compound; space group; case; method; remark; result
MnPS3; C2/m; +1.5% uniaxial strain along [010], other dimensions held; LDA; doubtful; directional harmonic mean hole mass ⟨1/mh*⟩⁻¹ 1.522 m_0
ScYAl2N4; P4/mmm; -; GGA-PBE; -; directional harmonic mean hole mass ⟨1/mh*⟩⁻¹ 0.287 m_0
Si2P2O; Cmc2_1; -2% biaxial strain in the (001) plane; TPSS; -; directional harmonic mean hole mass ⟨1/mh*⟩⁻¹ 0.722 m_0
ordered Cd0.5Zn0.5Se; P-3m1; -; r2SCAN+rVV10; -; directional harmonic mean hole mass ⟨1/mh*⟩⁻¹ 0.810 m_0
CLYC (Cs2LiYCl6); -; -; GLLB-SC; doubtful; directional harmonic mean hole mass ⟨1/mh*⟩⁻¹ 1.778 m_0
ordered AlP0.5Sb0.5; P3m1; -; PBEsol+D3; -; directional harmonic mean hole mass ⟨1/mh*⟩⁻¹ 0.265 m_0
ScAl3O6; P-3m1; -; LDA; -; directional harmonic mean hole mass ⟨1/mh*⟩⁻¹ 0.800 m_0
GeBi3SbS7; P3m1; -; GLLB-SC; -; directional harmonic mean hole mass ⟨1/mh*⟩⁻¹ 0.462 m_0
YGaAl2N4; P-42m; +1% uniaxial strain along [001]; GGA-PBEsol; -; "directional harmonic mean hole mass ⟨1/mh*⟩⁻¹ 1.504 m_0; ΔE vs. the undeformed cell 0.422 meV atom⁻¹; applied uniaxial stress (σ > 0 for tension) 1.160 GPa"
ZnSn5O6; Cm; -; PBE+D3(BJ); -; directional harmonic mean hole mass ⟨1/mh*⟩⁻¹ 0.740 m_0
CdIn2Se2Te2; C2; -; PBEsol+D3(BJ); -; "directional harmonic mean hole mass ⟨1/mh*⟩⁻¹ 0.129 m_0; G_VRH 16.21 GPa; isotropic Young's modulus in the Voigt–Reuss–Hill (VRH) scheme 42.57 GPa; isotropic Poisson ratio (VRH) 0.313; polycrystalline longitudinal sound velocity 3.167 km/s"
Sn2GeSi3N8; Pm; -3% biaxial strain in the (010) plane, other dimensions held; LDA; doubtful; directional harmonic mean hole mass ⟨1/mh*⟩⁻¹ 2.599 m_0
Ca2SrP2O8; R-3m; +3.6% uniaxial strain along [0001]; GGA-PBEsol; doubtful; directional harmonic mean hole mass ⟨1/mh*⟩⁻¹ 1.657 m_0
BaSr2Zr3O9; P-3m1; -; GGA-PBEsol; doubtful; directional harmonic mean hole mass ⟨1/mh*⟩⁻¹ 1.226 m_0
PbSrHf2O6; Pmm2; -; GGA-PBEsol; doubtful; directional harmonic mean hole mass ⟨1/mh*⟩⁻¹ 1.633 m_0
HgZn5Se6; Pm; -; r²SCAN; -; directional harmonic mean hole mass ⟨1/mh*⟩⁻¹ 0.273 m_0